Computed values

* BaPbZr2O6 [Amm2], on the lattice of BaPbTi2O6: r²SCAN nearest-neighbor distance averaged over all atoms 2.097 Å, mean bond length between the Zr site and its 5 nearest neighbours 1.997 Å
* VTi3B4 [Cm, No. 8], under uniaxial strain of +1.5% in the [100] direction, other dimensions fixed: r²SCAN nearest-neighbor distance averaged over all atoms 2.066 Å, minimum distance from V to its nearest neighbors 2.322 Å, longest V–neighbour distance in the first coordination sphere 2.511 Å